With DD-PBE0 on HSE06 geometries, we obtain for Ge replacing Al complexed with Ge replacing Al in wurtzite AlN (charge +1, spin 1/2, about Cs symmetry, nucleus: N with 2 Ge at 1.82 to 2.20 Å and 2 Al at 1.87 Å, 2.2 Å from the atom with the most spin) (remark: this charge is never the stable one) a ¹⁴N Fermi contact hyperfine constant of 118 MHz, a ¹⁴N dipolar HFCC A_dip (A∥ = A_iso + 2A_dip) of 9.81 MHz, a ¹⁴N NQCC of 1.54 MHz and a spin density integrated over the atom's Voronoi cell of 0.226 electrons. Calculations on As replacing N complexed with Mg replacing Ga in wurtzite GaN (charge 0, spin 1/2, about C3v symmetry, nucleus: N with 4 Ga at 1.94 to 1.96 Å, 3.32 Å from the atom with the most spin, mean of 3 alike) with PBEsol on HSE06 geometries yield a ¹⁴N Fermi contact hyperfine constant of 4.89 MHz, a ¹⁴N dipolar HFCC A_dip (A∥ = A_iso + 2A_dip) of 2.41 MHz, a ¹⁴N NQCC of 0.41 MHz and a spin density integrated over the atom's Voronoi cell of 0.047 electrons. With PBEsol on HSE06 geometries, we obtain for Al on B's site next to N on B's site in h-BN (P63/mmc) (at the measured lattice, charge +1, spin 1/2, about C1 symmetry, nucleus: N with 3 B at 1.42 to 1.45 Å, 2.89 Å from the atom with the most spin) a ¹⁴N Fermi contact hyperfine constant of 0.50 MHz, a ¹⁴N dipolar HFCC A_dip (A∥ = A_iso + 2A_dip) of 1.79 MHz, a ¹⁴N NQCC of -0.31 MHz and a spin density integrated over the atom's Voronoi cell of 0.033 electrons. Calculations on Hf replacing Si complexed with an interstitial O atom in β-Si3N4 (P63/m) (charge -1, spin 1/2, about C1 symmetry, nucleus: N with 2 Si at 1.68 to 1.69 Å and 1 Hf at 2.02 Å, 2.63 Å from the atom with the most spin) with HSE06 hybrid DFT (remark: this charge is never the stable one) yield a ¹⁴N Fermi contact hyperfine constant of 0.84 MHz, a ¹⁴N dipolar HFCC A_dip (A∥ = A_iso + 2A_dip) of 0.64 MHz, a ¹⁴N NQCC of 1.77 MHz, a η of 0.29, a spin density integrated over the atom's Voronoi cell of 0.007 electrons and a site-projected net spin of p character (PAW sphere) of 0.005 electrons.